1. AlH₃Cl adsorbed on the Co(0001) surface: r2SCAN+rVV10//rev-vdW-DF2 (remark: the same calculation in rev-vdW-DF2 missed its lab check) formation energy (reference species: Al(s), HCl(g), H₂(g)) -3.41 eV
2. bare Ir(111), Si atom (in SiH; bonded to H, and to 3 Ir of the surface) of the adsorbed product of the step SiH2Cl* → SiH2* + Cl* (earlier: SiH2Cl2 dissociates at its bond to Cl), coverage 0.98 per nm²: RPBE ΔSCF on r2SCAN+rVV10 geometries (remark: not checked against measurements; one H had left the Si atom beforehand, which the equation doesn't show; the product may have lower forms) chemical shift of the silicon 2p3/2 binding energy relative to Si with 2 H and 2 Cl neighbours in SiH₂Cl₂ vapour, with the surface's pre-adsorption work function added -3.79 eV
3. orthorhombic Pca2_1 Hf₀.₅Zr₀.₅O₂ with Y and Ga on 6.25% and 6.25% of the cation sites and compensating V_O on 3.12% of the O sites, stress-free, one quasi-random Hf14Zr14Y2Ga2O62 cell, uniform polarization reversal with oxygen crossing the cation planes, through Pbcm: r2SCAN+rVV10 average displacement of the anions with respect to the cations 0.761 Å, effective charge per anion over the polarization reversal path -2.03 e
4. the aqueous equilibrium [MoO3Cl]⁻ + Cl⁻ + H2O + H⁺ ⇌ [MoO2Cl2(OH)(H2O)]⁻: ωB97M-V/C-PCM//B3LYP-D4 with no outer waters and a literature proton hydration energy (remark: not checked against measurements, and ωB97M-V/SMD's mean absolute error on binding constants is 8.1 log units) common logarithm of the reaction equilibrium constant at 25 °C -0.5
5. a-In–Ga–Zn–O with cation ratio In:Ga:Zn = 2:2:1, O atom (bonded to 2 In and 1 Ga; 1.65 Å from the defect) at interstitial H (charge -1; as a hydroxyl; nearest metals In at 2.6 Å, Ga at 2.7 Å, In at 2.8 Å, In at 2.9 Å and In at 2.9 Å): r2SCAN (remark: such values missed their lab check; a learned potential made the glass; the structure isn't a minimum in HSE06; metals trap two of the electrons, and in HSE06 such forms are almost never as stable as charge +1; includes a lasting rearrangement of the glass) ¹⁷O quadrupolar coupling constant C_Q -4.25 MHz, EFG asymmetry parameter η 0.89
6. solid Zn(phen)(acac)2, molecular crystal, space group Pbcn, 4 formula units per primitive cell: r2SCAN+rVV10//rev-vdW-DF2 (remark: the same calculation in rev-vdW-DF2 missed its lab check on differences between like compounds) electronic sublimation energy (no vibrational corrections) 204.4 kJ/mol, estimated sublimation enthalpy ΔH_sub at 298 K (static ΔE_sub − 2RT) 199.5 kJ/mol
7. wurtzite cadmium sulphide (space group #186), point defect Cuᵢ: HSE06 closest copper–sulfur distance, charge state +1 2.31 Å
8. amorphous SiO2 with 4.1 OH per nm², reaction [C2H3O2]* + Ru(dmpd)2 → dmpd* + [C2H3O2]Ru(dmpd) (Ru(dmpd)2 = bis(2,4-dimethylpentadienyl)ruthenium) at a full inhibitor layer of acetic acid (bound by AcOH + OH* → C2H3O2* + H2O; 3.4 per nm²), less one molecule per cell,, 1.45 nm² cell, gas at 10 Pa: transition-state theory on optB88-vdW//r2SCAN+rVV10 (remark: not checked against measurements; a higher saddle may lie on the way; a lower path may exist; from a constrained structure, not a true saddle; one patch of a glass that a learned potential made; the slab has a lower form; with estimated vibrations) log k (base 10, k in s⁻¹) for the surface reaction from the adsorbed state at 250 °C -24.8
9. aqueous Si-Si bond oxidation reaction Si(SiH₃)₂(OH)-SiH₃ + H₂O₂ (cluster model of silicon), 1 further explicit water, etchant at 1 mol/L, multistep oxidation: PBE0-D3(BJ)/SMD//B3LYP-D4 (remark: this method missed its lab check) complexation free energy at 25 °C (reactant complex minus separated reactants) 26.5 kJ/mol, free energy of TS1 with respect to the isolated reactants at 25 °C (Si–O formation with 2 H transfers) 116.2 kJ/mol, G_rel of the intermediate (adduct, 25 °C, separated reactants as reference) 101.9 kJ/mol, ΔG(TS2) vs. separated reactants (Si–O forming, Si–Si and O–O breaking, 2 H transfers, 25 °C) 112.3 kJ/mol, free energy of the product complex with respect to the isolated reactants at 25 °C -476.2 kJ/mol
10. reaction Ti(CH3CH(CH3)O)4* → Ti(CH3CH(CH3)O)3(CH3C(CH3)O)* + H* on N/Ti-terminated TiN(100): harmonic transition-state theory on rev-vdW-DF2 (remark: this method missed its lab check on barriers; the barrier may be too low, as DFT didn't follow the whole path) log10 of the rate constant of the forward reaction in s⁻¹ at 200 °C -4.9, log10 of the rate constant of the forward reaction in s⁻¹ at 300 °C -1.8, log10 of the rate constant of the forward reaction in s⁻¹ at 400 °C 0.4, log10 of the reverse rate constant in s⁻¹ at 300 °C, per site at unit coverages 9.4, log10 of the reaction probability per incident gas molecule at 300 °C 0.0
11. tetragonal (P42/nmc) HfO2 with Ce on 6.25% of the cation sites, clamped to the polar phase's (001) plane at -3% biaxial strain, in its own lowest orientation, one quasi-random Hf30Ce2O64 cell: LDA (remark: not checked against measurements) min(apc, bpc, cpc) 4.856 Å, intermediate axis length of the pseudocubic unit cell 5.044 Å, largest of the three pseudocubic cell lengths 5.167 Å
12. unsaturated bond on a Si atom bonded to three other Si atoms, close to the interface of Al₂O₃ on Si(001), 0.5 Å into the Si from interface 2, the lower (001) face of Si against Al2O3, total charge 0, reaction: Si• + HF → Si-F + H: r2SCAN (remark: one path at one site in one model; the released atom ends up bonded, not free; an end point may not be fully relaxed; the path dips below its end; the products have a lower arrangement; not checked against measurements) final-state energy relative to the isolated neutral dangling bond and gas-phase HF -0.63 eV